Calculated properties

| crystal | theory | R_Sc–N (reacting bond in reactant 1) [Å] | Sc-N Mayer BO (reacting bond, reactant 1) | q_Hirshfeld(Sc) in the first reactant [e] | separation between the B and H atoms of the second reactant's reacting bond [Å] | Mayer bond order of the second reactant's reacting boron–hydrogen bond | Hirshfeld charge on B in the second reactant [e] |
|---|---|---|---|---|---|---|---|
| gas-phase ligand-exchange reaction Sc(N(CH3)2)3 + BH3 → ScH(N(CH3)2)2 + BH2N(CH3)2 | ωB97X-D3(BJ) | 2.00 | 0.88 | 0.68 | 1.20 | 0.98 | 0.18 |